Computed values

Crystal & Symmetry & Case & Method & Result \\
\hline
indium aluminum antimonide (In$_{3}$Al$_{2}$Sb$_{5}$) & R3m & (11$\bar{2}$0)-oriented surface, 6.8 Å film & PET-OMat-S (machine-learned potential) & surface energy per unit area 0.41 J/m² \\
NbMoCr$_{4}$ intermetallic & F$\bar{4}$3m & neutral Mo on the Cr site, 24-atom cell, from the pure elements & r2SCAN meta-GGA & formation enthalpy 0.25 eV \\
Ir$_{6}$Zn$_{3}$AlGa$_{2}$ intermetallic & Cmmm & - & DFT (PBEsol) & compression modulus 244 GPa \\
Mg$_{3}$HfNi$_{4}$ intermetallic & P4/mmm & (110)-oriented surface, 4.3 Å film & HISS & calculated band gap 0.00 eV \\